When a surface Si atom (bonded to H and 3 Si; level with the surface's top heavy atom; one of 9 alike) of H/Si(111) (1 ML, one H on each top Si) is calculated with r2SCAN ΔSCF on r2SCAN+rVV10 geometries, the EB(Si 2p3/2) (E_vac = 0, calibrated to one experimental line) is 104.18 eV, the Si 2p3/2 binding energy shift relative to the substrate peak is 0.19 eV, the Si 2p3/2 XPS shift due to initial-state effects, measured from the substrate's own peak is -0.08 eV and the relaxation contribution to the Si 2p3/2 chemical shift with respect to the substrate peak is 0.27 eV.